Simulation summary

Formula & Space group & System & Method & Result \\
\hline
MgCd3S3Se & P3m1 & - & hybrid DFT (HSE06) & lowest ω$_{opt}$(Γ) (< 0 if imaginary) 34.03 cm^-1 \\
Ag5Sn & P-62m & -1% biaxial strain in the (0001) plane & DFT (r2SCAN) & lowest ω$_{opt}$(Γ) (< 0 if imaginary) 59.13 cm^-1 \\
AlAs$_{2}$B & P$\bar{4}$m2 & biaxial ε$_{∥}$ = -2%, (100) plane & DFT (r2SCAN) & lowest ω$_{opt}$(Γ) (< 0 if imaginary) 79.76 cm^-1; directionally averaged lattice thermal conductivity κ$_{L}$ at 300 K 51.64 W m⁻¹ K⁻¹; κ$_{L}$ perpendicular to c at 300 K 61.29 W m⁻¹ K⁻¹; c-axis lattice thermal conductivity at 300 K 32.35 W m⁻¹ K⁻¹; isotropic average of the lattice thermal conductivity tensor at 300 K in the absence of isotopic disorder 52.70 W m⁻¹ K⁻¹ \\
MoPt3Al2 & P4/mmm & - & DFT (PBEsol) & lowest ω$_{opt}$(Γ) (< 0 if imaginary) 49.49 cm^-1 \\
AuCs$_{3}$I$_{2}$ & I4/mmm & - & DFT (PBEsol) & lowest ω$_{opt}$(Γ) (< 0 if imaginary) 14.30 cm^-1; mean clamped-ion dielectric constant 3.138; n$_{avg}$ (long-wavelength limit, mean over directions) 1.771; n$_{e}$ − n$_{o}$ -0.001 \\
zirconium digermanide & Fddd & - & PET-OMAD-S (machine-learned potential) & lowest ω$_{opt}$(Γ) (< 0 if imaginary) 91.99 cm^-1 \\
C$_{4}$GePb$_{5}$ & I$\bar{4}$m2 & +1% biaxial (001) strain at constant perpendicular cell length & PET-OMat-S (machine-learned potential) & lowest ω$_{opt}$(Γ) (< 0 if imaginary) 36.31 cm^-1 \\
CaHInSi & P3m1 & lattice fixed to that of CaInGeH & DFT (PBEsol) & lowest ω$_{opt}$(Γ) (< 0 if imaginary) 123.8 cm^-1 \\
Li2SnGeSe2S2 & Fmm2 & - & DFT (r2SCAN) & lowest ω$_{opt}$(Γ) (< 0 if imaginary) 51.32 cm^-1 \\
BCaRh$_{2}$Zn$_{2}$ & P4/mmm & - & hybrid DFT (HSE06) & lowest ω$_{opt}$(Γ) (< 0 if imaginary) 114.7 cm^-1 \\
yttrium orthovanadate & I4$_{1}$/amd & +4.5% [001]/[100] shear strain & DFT (PBEsol) & lowest ω$_{opt}$(Γ) (< 0 if imaginary) 87.95 cm^-1 \\
AuCs$_{5}$O$_{2}$Te & P4/mmm & - & PET-OMat-S (machine-learned potential) & lowest ω$_{opt}$(Γ) (< 0 if imaginary) 30.13 cm^-1 \\